1. amorphous Ga-Zn mixed oxide with a molar Ga-to-Zn ratio of 2:1, O atom (bonded to 2 Ga and 1 Zn; 2.82 Å from the defect) at interstitial H (charge -1; as H on metal; nearest metals Ga at 1.6 Å, Zn at 1.8 Å, Ga at 3.0 Å, Ga at 3.1 Å and Ga at 3.2 Å): HSE06 on r²SCAN geometries (remark: such values missed their lab check; a learned potential made the glass; usually not the lowest form at this charge; includes a lasting rearrangement of the glass) quadrupole coupling C_Q of ¹⁷O 5.67 MHz
2. added Ga atom in a-La$_{2}$Si$_{2}$O$_{7}$, mean over cells' lowest sites: DD-PBE0 on r²SCAN geometries (remark: not checked against measurements; a learned potential made the glass) transition level above valence band (+3/+1) 4.44 eV, transition level above valence band (+1/0) 5.44 eV
3. AlTiN$_{2}$ [I4$_{1}$/amd, tetragonal], Rh interstitial migration, an ordered alloy: optB86b-vdW on r²SCAN geometries (remark: not checked against measurements) migration barrier (along [100]) 1.76 eV, migration barrier (in all three dimensions) 1.93 eV, solution energy at the highest saddle (against bulk Rh) 9.87 eV
4. 4H-SiC [P63mc], Mg on Si's site next to interstitial C, 4H polytype, charge +1, Cs symmetry, local vibrational mode: the 3rd highest of 8, mostly of atoms other than the defect's C and Mg: HSE06 at r²SCAN's lattice (remark: may lie within the host's longitudinal optical band) harmonic wavenumber 987 cm-1
5. TaF$_{5}$* → TaF$_{4}$* + F* over Al-terminated Al$_{3}$Ta(110) in the presence of 7.2 CH$_{3}$ per nm², 1.4 nm² cell: harmonic transition-state theory on rev-vdW-DF2 (remark: this method missed its lab check on clean surfaces' barriers; the layer has a lower arrangement that the search missed; the saddle has no imaginary mode on a rigid slab; the layer rearranges into a lower form than its reference; any barrier to entering the layer is left out; may be too fast, as any rise to the separated fragments isn't counted) log10 of the reaction probability per collision from the gas (300 °C, if the layer doesn't block it) -4.2
6. m-ZrO$_{2}$, Ca$_\text{Zr}$–Cl$_\text{O}$ pair, charge 0, spin 1/2, on the O site with 3 Zr at a mean 2.09 Å, about C1 symmetry, nucleus: Zr with 7 O at 2.05 to 2.25 Å, 4.5 Å from the atom with the most spin: HSE06 (remark: this charge is never the stable one) quadrupole coupling eQVzz/h of ⁹¹Zr -24.1 MHz, field-gradient asymmetry η 0.30, net spin on the atom (in its Voronoi cell) 0.003 electrons, net s spin on the atom (in its PAW sphere) 0.001 electrons, net p spin on the atom (in its PAW sphere) 0.001 electrons, net d spin on the atom (in its PAW sphere) 0.001 electrons
7. O-deficient site (V_O) with added H close to the a-La$_{2}$O$_{3}$/a-SiO$_{2}$ interface, 1.6 Å into the amorphous SiO2 from interface 1: TASK (remark: one site in one model; the passivant doesn't stay bonded at the defect; the defect moves or rebonds away from this site; an unsure charge correction; its depth differs with its charge; the same calculation in HSE06 missed its lab check) transition level above valence band of amorphous La2O3 (+3/+1) 2.59 eV
8. a-InGaZnO (In:Ga:Zn = 3:1:1), O atom (bonded to 2 In and 1 Ga; 2.57 Å from the defect) at interstitial H (charge -1; as H on metal; nearest metals In at 1.9 Å, In at 2.0 Å, Zn at 2.7 Å, Ga at 2.9 Å and In at 3.4 Å): r2SCAN (remark: not checked against measurements; a learned potential made the glass; usually not the lowest form at this charge; without the cell's charged background, about 0.2 eV higher per unit of positive charge; with the core hole its sign may differ) initial-state O 1s binding-energy shift (relative to its element's mean in the defect-free film) -0.44 eV, initial-state O 1s binding-energy shift (relative to the same atom without the defect) -0.17 eV
9. reaction IrCp(CO)2* → IrCp(CO)* + CO* on Ir(111) precovered with 3.7 NH per nm², 1.61 nm² cell: harmonic transition-state theory on RPBE//rev-vdW-DF2 (remark: an adsorbate's ring lies on the surface, and has nearly left its metal; the layer has a lower arrangement that the search missed; the search may have missed a lower arrangement of the layer; may be too fast, as any rise to the separated fragments isn't counted) log10 of the forward rate constant in s⁻¹ (200 °C) 8.0, log10 of the forward rate constant in s⁻¹ (300 °C) 8.8, log10 of the forward rate constant in s⁻¹ (400 °C) 9.5
10. monoclinic HfO2 [P21/c], W on Hf's site next to a vacancy of O, charge -1, spin 3/2, on the O site with 3 Hf at a mean 2.08 Å, about C1 symmetry, nucleus: O with 3 Hf at 2.08 to 2.14 Å, 2.82 Å from the atom with the most spin: r²SCAN on HSE06 geometries (remark: in a test radical the isotropic part was over 25% off the all-electron value) isotropic ¹⁷O hyperfine coupling a -6.03 MHz, axial ¹⁷O hyperfine coupling b (A∥ = a + 2b) -1.07 MHz
11. hydrogen interstitial (H_i) in the vicinity of the Al$_{2}$O$_{3}$–4H-SiC(0001) interface, 4.6 Å into the amorphous Al2O3 from interface 2, the C face, (000-1), of 4H-SiC against Al2O3, bonded to 1 O at charge +1, bonded to 1 O at charge -1: HISS (remark: one site in one model; includes a wider rearrangement of the stack; involves a charge that breaks a bond of the interface's own; the H stays a proton, with its electrons on the stack's own atoms; not converged with the cell's size; its depth differs with its charge; the same calculation in HSE06 missed its lab check) transition level above valence band of 4H-SiC (+1/-1) 1.03 eV
12. (111)-oriented polar orthorhombic Hf$_{0.5}$Zr$_{0.5}$O$_{2}$ (space group Pca2_1) between short-circuited (0001)-oriented ruthenium electrodes, 6 cation planes thick, ordered alloy, hcp Ru strained to fit the film, abrupt single-domain model, polarization counted from cubic fluorite, with W in place of the metal of the electrode's first plane at its top interface, polarized toward the top interface: LDA on r²SCAN+rVV10 geometries (remark: not checked against measurements; the film became distorted at an interface) out-of-plane electric field in the film (negative if it opposes the polarization) -2.9 MV/cm
13. Al$_{3}$Pt$_{2}$ [P-3m1, trigonal], self-supporting film (orientation (0001), thickness 2.08 nm), 20 atomic layers, both faces Al-terminated and cut 0.97 Å above the next Pt layer, 300 K, current along [11-20], by projection on atomic spheres: r2SCAN share of the ballistic conductance (layer 1 from the top, Al) 1.8 %, share of the ballistic conductance (layer 2 from the top, Pt) 9.9 %, share of the ballistic conductance (layer 3 from the top, Al) 1.7 %, share of the ballistic conductance (layer 4 from the top, Pt) 9.4 %, share of the ballistic conductance (layer 5 from the top, Al) 1.3 %, share of the ballistic conductance (layer 6 from the top, Al) 1.5 %
14. Cu(acac)2-based thermal ALD of copper on copper (111) with H$_{2}$ as the reactant gas, doses: 10 Pa for 2 s then 100 Pa for 10 s, with 5 s purges, acac: acetylacetonate: a mean-field microkinetic model on rev-vdW-DF2 (worse than guessing on published processes) (remark: this model missed its lab check; the precursor already loosens a ligand as it lands; the model has no sink for the precursor's carbon, so any that stays limits growth; no sign that the precursor is stable; the precursor may go on decomposing, so the real window may end far lower; the window has gaps) highest temperature of the ALD window (scanned from 50 to 400 °C) 400 °C
15. w-AlN, Be$_\text{Al}$–Va$_\text{N}$ pair, charge -1, spin 1/2, about Cs symmetry, nucleus: N with 4 Al at 1.87 to 1.92 Å, 3.66 Å from the atom with the most spin, mean of 2 alike: HSE06 principal ¹⁴N hyperfine value (smallest in size) 2.90 MHz, principal ¹⁴N hyperfine value (middle in size) 2.93 MHz, principal ¹⁴N hyperfine value (largest in size) 4.53 MHz, core-polarization part of the isotropic ¹⁴N hyperfine coupling -0.28 MHz
16. amorphous Ga-Zn mixed oxide with a molar Ga-to-Zn ratio of 1:5, Ga atom (bonded to 4 O; 2.37 Å from the defect) at interstitial H (charge -1; as a hydroxyl; nearest metals Ga at 2.4 Å, Zn at 2.4 Å, Zn at 2.8 Å, Zn at 3.0 Å and Zn at 3.1 Å): LAK on r²SCAN geometries (remark: such values missed their lab check; a learned potential made the glass; metals trap two of the electrons, and in HSE06 such forms are almost never as stable as charge +1; includes a lasting rearrangement of the glass) quadrupole coupling C_Q of ⁷¹Ga -5.8 MHz
17. GaInZnO$_{4}$ [R3m, rhombohedral], point defect Y$_\text{Zn}$, ordered model, charge +1: r²SCAN + T-matrix (remark: not checked against measurements; the defect's scattering is probably a little low; a charged defect's resonance can depend on the cell's size; the real, disordered material conducts heat much less well) lowest resonant phonon-scattering frequency (sharp or broad, from the scattering phase shifts) 5.4 THz
18. reaction Hf(CH3O)(MeCp)2N* + H* → Hf(MeCp)2N* + CH3OH* on Hf/N-terminated HfN(100): harmonic transition-state theory on rev-vdW-DF2 (remark: this method missed its lab check on barriers; an adsorbate's ring lies on the surface, and has nearly left its metal; a much lower path may exist) log10 of the backward rate constant in s⁻¹ (300 °C, per site at unit coverages) 1.6
19. the reaction SiCl3OH* → SiCl3* + OH* on Si-terminated tetragonal WSi2(112) precovered with 12.9 O per nm², 1.24 nm² cell: RPBE//rev-vdW-DF2 (remark: the surface itself rearranges; the layer rearranges into a higher form than its reference, and a lower one may exist; may include a further rebuilding of the surface; only an estimate, as no saddle converged) reverse activation barrier from the separately adsorbed products 1.74 eV
20. amorphous SiO$_{2}$ (1.4 free OH nm⁻²), one impact of a neutral 5 eV Cl atom, incident along the normal, on a line that passes 0.34 Å from O 0.6 Å below the top and 1.46 Å from Si 1.2 Å below the top, slab at 0 K, at the moment of the greatest force on the projectile: PBEsol on r²SCAN geometries (remark: not checked against measurements; one trajectory, not a mean; a learned potential made the glass) potential energy (relative to the slab at rest and the projectile far away) 1.31 eV
21. zincblende GaSb [F-43m, cubic], point defect C$_\text{Sb}$, charge -1: r²SCAN + T-matrix (remark: not checked against measurements; the defect's scattering is probably a little low; a charged defect's resonance can depend on the cell's size) lowest resonant phonon-scattering frequency (sharp or broad, from the scattering phase shifts) 2.6 THz
22. AlHF(a) → AlF(a) + H(a) on RuAl(110)-Al/Ru: harmonic transition-state theory on rev-vdW-DF2 (remark: this method missed its lab check on barriers) log10 of the forward rate constant in s⁻¹ (200 °C) 12.3, log10 of the forward rate constant in s⁻¹ (300 °C) 12.5, log10 of the forward rate constant in s⁻¹ (400 °C) 12.6
23. reaction Rh(acac)3* + H* → Rh(acac)2* + Hacac* on Rh(211) precovered with 10.1 H per nm², 1.78 nm² cell, Hacac: acetylacetone (enol), acac: acetylacetonate: harmonic transition-state theory on optB88-vdW//rev-vdW-DF2 (remark: the same calculation in rev-vdW-DF2 missed its lab check on clean surfaces' barriers; the barrier may be too low, as DFT didn't follow the whole path; a lower path may have been missed; only an estimate, as no saddle converged; may be too fast, as any rise to the separated fragments isn't counted) log10 of the forward rate constant in s⁻¹ (200 °C, per site at unit coverages) -7.9, log10 of the forward rate constant in s⁻¹ (300 °C, per site at unit coverages) -4.2, log10 of the forward rate constant in s⁻¹ (400 °C, per site at unit coverages) -1.6
24. gas-phase dissociative electron attachment e⁻ + MnCp(CO)(SMe2) → Mn(CO)(SMe2)⁻ (rearranged) + Cp: r²SCAN-D4//ωB97X-D3(BJ) (remark: not checked against measurements) thermochemical threshold energy at 0 K 0.84 eV